compound, case, functional, remark, molecular adsorption energy (negative if bound) [eV]
amorphous SiO₂ with 4.1×10¹⁴ OH/cm², "tricarbonyl(trimethylenemethane)ruthenium adsorbed on a full inhibitor layer of 1,2,4-triazole (bound by triazole + OH* → C2H2N3* + H2O; 3.4 per nm²), 1.45 nm² cell", ωB97M-V//r2SCAN+rVV10, not checked against measurements; one patch of a glass that a learned potential made; the slab has a lower form, -0.64